According to r2SCAN on HSE06 geometries, C on O's site in wurtzite ZnO in P63mc (charge -1, spin 1/2, about C1 symmetry, nucleus: Zn with 1 C at 1.95 Å and 3 O at 1.99 to 2.03 Å, 1.95 Å from the atom with the most spin) has a CQ(⁶⁷Zn) of -18.1 MHz and a site spin magnetisation (Voronoi-cell integration) of 0.051 electrons.

At the r2SCAN on HSE06 geometries level, the fluorine–magnesium complex (Fᵢ–Mg_Zn) in InGaZnO₄ (IGZO) in P2/m (Ga and Zn ordered in rows, charge 0, spin 1/2, about C1 symmetry, nucleus: Zn with 5 O at 1.96 to 2.08 Å, 2.08 Å from the atom with the most spin) (remark: a lower, rearranged state exists) shows a CQ(⁶⁷Zn) of -12.6 MHz and a site spin magnetisation (Voronoi-cell integration) of 0.009 electrons.

According to PBEsol on HSE06 geometries, Zn on Si's site next to interstitial Fe in diamond cubic Si in Fd-3m (charge -1, spin 3/2, about C3v symmetry, nucleus: Zn with 4 Si at 2.29 to 2.42 Å and 1 Fe at 2.46 Å, part of the defect, 2.46 Å from the atom with the most spin) has a CQ(⁶⁷Zn) of -22.7 MHz and a site spin magnetisation (Voronoi-cell integration) of 0.099 electrons.

According to r2SCAN on HSE06 geometries, zinc incorporated on the silicon sublattice (ZnSi) in sinoite (disilicon dinitride oxide) (charge 0, spin 1, about C1 symmetry, nucleus: Zn with 1 O at 1.82 Å and 3 N at 1.92 to 1.99 Å, part of the defect, 1.95 Å from the atom with the most spin) has a CQ(⁶⁷Zn) of 20.5 MHz and a site spin magnetisation (Voronoi-cell integration) of 0.063 electrons.